{"formula": "Pb2Cd3S4Se", "sg": "Imm2", "case": "+1.5% biaxial strain in the (001) plane", "xc": "rev-vdW-DF2", "hole effective mass (harmonic mean over directions) [m0]": 0.913}
{"formula": "HgAl2S4", "sg": "I-4", "xc": "SCAN", "hole effective mass (harmonic mean over directions) [m0]": 1.580}
{"formula": "RbO4Cl", "sg": "F-43m", "case": "(001) plane strained biaxially by +1.2%", "xc": "DFT (PBE)", "remark": "doubtful", "hole effective mass (harmonic mean over directions) [m0]": 3.416}
{"formula": "ZnSn3O4", "sg": "P4mm", "xc": "rev-vdW-DF2", "hole effective mass (harmonic mean over directions) [m0]": 0.918}
{"formula": "BaSrTi2O6", "sg": "Pm", "case": "(100) plane strained biaxially by +0.8%", "xc": "DFT (PBEsol)", "remark": "doubtful", "hole effective mass (harmonic mean over directions) [m0]": 1.166}
{"formula": "CLYC (Cs2LiYCl6)", "case": "+2% strain along the [110] axis, no transverse cell relaxation", "xc": "DFT (PBEsol)", "remark": "doubtful", "hole effective mass (harmonic mean over directions) [m0]": 1.542}
{"formula": "AlSb", "xc": "PBE+D3(BJ)", "hole effective mass (harmonic mean over directions) [m0]": 0.179, "experimental value": "hole mass 0.4 m_e (zincblende, 300 K)"}
{"formula": "SnGeO2", "sg": "P4/nmm", "case": "(001) plane strained biaxially by +0.8%", "xc": "DFT-LDA", "hole effective mass (harmonic mean over directions) [m0]": 0.644, "strain energy per atom [meV per atom]": 1.255, "direction-averaged in-plane stress σip (positive for tension) [GPa]": 1.832}